Calculations on the elementary step CH2CH* → C2H2* + H* at the Al/Ni-terminated (110) surface of NiAl with harmonic transition-state theory on RPBE//rev-vdW-DF2 yield a log10 k_fwd (s⁻¹) at 200 °C of 7.1, a log10 k_fwd (s⁻¹) at 300 °C of 8.1, a log10 k_fwd (s⁻¹) at 400 °C of 8.8 and a log10 of the reverse reaction rate per site in s⁻¹ at unit coverages and 300 °C of 4.9.
Calculations on the 180° domain wall on (10-10) in R3c LiNbO3 (the X wall, at -1% biaxial strain across the polar axis) with r²SCAN (remark: not checked against measurements) yield a domain wall energy of 203.1 mJ/m², an activation energy per unit area for moving the entire domain wall one step of 25.4 mJ/m² and a polarization change across the domain wall of 170.5 μC cm⁻².
With PBEsol ΔSCF on r2SCAN+rVV10 geometries, we obtain for a C atom (in C3H9Si; bonded to 3 H and Si; one of 3 alike) of the adsorbed product of the step O-H* + SiMe3(NMe2) → O-SiMe3* + HNMe2 on β-phase Ga2O3 (010) facet with a hydroxyl layer of 5.8 terminally bound and 5.8 bridge-bonded OH per nm² (0.73 nm⁻² coverage) (remark: not checked against measurements; the product may have lower forms) a ΔBE(C 1s) vs. C bonded to 3 H and 1 Si in Me3SiNMe2(g) of -0.91 eV.
Calculations on an O atom (bonded to 3 In at 2.06 to 2.25 Å) in amorphous InGaZnO_x (In/Ga/Zn molar ratio 4/2/3) (pristine, quenched model 5) with LAK on r2SCAN geometries (remark: such values missed their lab check; a learned potential made the glass) yield a ¹⁷O C_Q of -2.94 MHz.
Calculations on LiIrAl2 in Fm-3m, no. 225 (r2SCAN-optimized geometry) with r2SCAN + Boltzmann transport with a constant mean free path (remark: not checked against measurements) yield a three-axis average of the transverse orbital MR at a field-mean free path product of 100 T nm of 0.41 %, a three-axis average of the transverse orbital MR at a field-mean free path product of 1000 T nm of 16 %, a relative resistivity change from orbital motion in a longitudinal magnetic field, averaged over three axes at Bℓ = 100 T nm of 0.28 % and a relative resistivity change from orbital motion in a longitudinal magnetic field, averaged over three axes at Bℓ = 1000 T nm of 11 %.
With r²SCAN, we obtain for the stacking fault on the (110) plane of MoSi2 (molybdenum disilicide) in I4/mmm, no. 139 (translation vector 1/4[1-11], at a constant stress giving 3% elongation along the plane normal, with the work against it counted) (remark: this method missed its lab check) a fault energy per unit area of 407 mJ/m².
Calculations on the reaction Si-O + HF → Si-F + H-O of one molecule with one Si-O bond in organosilicate glass (SiCOH) with one methyl group to each Si (modelled as Si22C22O33H66) (at one 1.63 Å bond picked for a low product, with the attacked Si bonded to 3 O and 1 C, and the leaving O to 2 Si at an angle of 135° to the bond) with rev-vdW-DF2 on r2SCAN+rVV10 geometries (remark: not checked against measurements; the glass is a bond-switching model) yield an E(pre-reaction complex) − E(empty glass) − E(free molecule) of -0.09 eV.
With r2SCAN with spin–orbit coupling + a Boltzmann size-effect model, we obtain for PtCd in P4/mmm (averaged over orientations, single crystal with fully diffuse surfaces) (remark: not checked against measurements; its bulk resistivity comes from a calculation that missed its lab check) a ρ_film (5 nm, 295 K) of 14.7 μΩ-cm, a ρ_film (10 nm, 295 K) of 9.98 μΩ-cm, a ρ_film (20 nm, 295 K) of 7.33 μΩ-cm and a ρ_film (50 nm, 295 K) of 5.56 μΩ-cm.
Calculations on an O atom (neighbours Ga at 1.89 Å (which has 4 O), Ga at 2.00 Å (3 O), In at 2.16 Å (5 O); 2.86 Å from the defect) at an O vacancy (charge 0; the missing O was bonded to 1 Ga and 2 Zn; nearest metals Ga at 1.4 Å, Zn at 1.6 Å, Zn at 2.4 Å, Zn at 3.2 Å and In at 3.5 Å) in amorphous InGaZnO4 of low density (5.24 g/cm³) with r²SCAN (remark: such values missed their lab check; a learned potential made the glass; the sign means little, as η is near 1) yield a ¹⁷O C_Q of 6.16 MHz and an electric field gradient asymmetry parameter of 0.90.
With ωB97X-D3(BJ), we obtain for gaseous AsOCl3⁻ (doublet, anion of: trichlorooxoarsenic) a lowest Hirshfeld spin population (Nα − Nβ) on one Cl atom of 0.12 and a maximum Hirshfeld atomic spin population for Cl of 0.26.
With PBE0-D3(BJ)//ωB97X-D3(BJ), we obtain for gaseous WCl2⁻ (quartet, anion of: tungsten dichloride) (remark: a ground state's spin is unsure) a quartet-to-sextet electronic energy change of -0.32 eV.
With RPBE//rev-vdW-DF2, we obtain for the surface reaction CuO(Me-amd)(ads) → Cu(Me-amd)(ads) + O(ads) on Cu(111) (Me-amd: N,N'-dimethylacetamidinate) a reaction barrier measured from the adsorbed reactant of 0.75 eV.
With RPBE//rev-vdW-DF2, we obtain for CH3N(C)CH/W(110) (remark: the same calculation in rev-vdW-DF2 missed its lab check) a formation energy E_f with respect to gaseous CH4, NH3 and H2 of 3.73 eV.
Calculations on P on O's site in MgO in Fm-3m (charge +1, spin 1, about D3d symmetry, nucleus: Mg with 5 O at 1.93 to 2.15 Å and 1 P at 2.35 Å, 2.35 Å from the atom with the most spin, mean of 6 alike) with HSE06 (remark: the isotropic part lacks core polarization) yield a ²⁵Mg isotropic hyperfine coupling constant of -1.67 MHz and an anisotropic ²⁵Mg hyperfine coupling constant b (A∥ = a + 2b) of -0.77 MHz.
With r2SCAN+rVV10//rev-vdW-DF2, we obtain for ring-C6 adsorbed on Si-terminated MnP-type RhSi(011) (axes b < a < c) (ring-C6: a ring of bare carbon atoms) (remark: the same calculation in rev-vdW-DF2 missed its lab check) an E_f (vs. CH4(g), H2(g)) of 14.16 eV.
With harmonic transition-state theory on rev-vdW-DF2, we obtain for the reaction Ru(dmbd)* + O* → Ru(CH3C(CH)C(CH2)CH3)* + OH* on Ru(0001) (dmbd: 2,3-dimethylbutadiene) (remark: this method missed its lab check on barriers) a log10 of the forward rate constant in site⁻¹ s⁻¹ at 200 °C and unit coverages of -3.6, a log10 of the forward rate constant in site⁻¹ s⁻¹ at 300 °C and unit coverages of -0.7, a log10 of the forward rate constant in site⁻¹ s⁻¹ at 400 °C and unit coverages of 1.3 and a log10 of the reverse reaction rate per site in s⁻¹ at unit coverages and 300 °C of 3.7.
With binary-encounter-Bethe (BEB) theory on Hartree-Fock orbitals with an ωB97M-V threshold, we obtain for gaseous CHCl=CHCl (name: (Z)-1,2-dichloroethylene) (remark: not checked against measurements) an electron-impact total ionization cross section (TICS) at 10 eV of 0.0497 Å², an electron-impact total ionization cross section (TICS) at 12 eV of 0.359 Å², an electron-impact total ionization cross section (TICS) at 15 eV of 1.33 Å², an electron-impact total ionization cross section (TICS) at 20 eV of 3.63 Å², an electron-impact total ionization cross section (TICS) at 30 eV of 6.97 Å² and an electron-impact total ionization cross section (TICS) at 50 eV of 9.77 Å².
With scalar-relativistic CCSD(T), we obtain for the isolated neutral H–B diatomic system (classical trajectories on the repulsive branch of the lowest potential curve found, at the stated c.m. energy) (remark: not checked against measurements) a σm at 100 eV of 0.351 Å², a σm at 300 eV of 0.108 Å² and a σm at 1000 eV of 0.0223 Å².
With r2SCAN+rVV10, we obtain for an In atom (in Cl3In; bonded to 3 Cl, and to Si of the surface) of reacted InCl3 (inserted into a surface Si-Si bond) on hydrogen-passivated Si(100)-2×1 surface with a single H on every dimer atom (0.85 nm⁻² coverage) (remark: other products may be lower) a smallest bonded In–Cl distance of 2.35 Å, a distance from In to its farthest bonded Cl neighbor of 2.73 Å, a r(In_ads–Si_surf) of 2.55 Å and a vertical distance above the highest heavy atom of the adsorbate-free surface of 2.4 Å.
Calculations on gaseous GeFBr3 (name: tribromofluorogermane) with ωB97M-V//ωB97X-D3(BJ) yield a bromine 4p content of the orbital vacated by vertical electron removal of 100 % and a hole-orbital RMS radius (vertical ionisation) of 2.4 Å.
Calculations on the gas-phase reaction Mo(CO)5(N2) → Mo(CO)4(N2) + CO with PBE0-D3(BJ) (remark: this method missed its lab check) yield a bond-breaking enthalpy at 298 K of 165.3 kJ mol⁻¹ and a reaction entropy at 298 K and 1 bar of 164 J/(mol K).
With LAK on r2SCAN geometries, we obtain for a Zn atom (bonded to 4 O; 3.94 Å from the defect) at interstitial H (charge -1; as a hydroxyl; nearest metals Ga at 2.3 Å, In at 2.7 Å, In at 2.7 Å, Zn at 3.1 Å and In at 3.2 Å) in amorphous In-Ga-Zn oxide (In:Ga:Zn = 3:1:2) (remark: such values missed their lab check; a learned potential made the glass; metals trap two of the electrons, and in HSE06 such forms are almost never as stable as charge +1; includes a lasting rearrangement of the glass; the sign means little, as η is near 1) a ⁶⁷Zn quadrupole coupling constant (C_Q) of 20.9 MHz.
With RPBE on r2SCAN geometries, we obtain for Nb substituting for Au at the unstable stacking fault for 1/6[11-2] slip on (111) in Au (gold) in Fm-3m, no. 225 (remark: not checked against measurements) an E_seg at the site nearest the fault plane, negative for binding of 0.118 eV and an E_seg at the most stable site near the fault, negative for binding of 0.009 eV.
With CCSD(T)//ωB97X-D3(BJ), we obtain for the gas-phase dissociation GaMe3(CO) → GaMe3 + CO (remark: not checked against measurements) a bond cleavage energy at 0 K of 0.17 eV.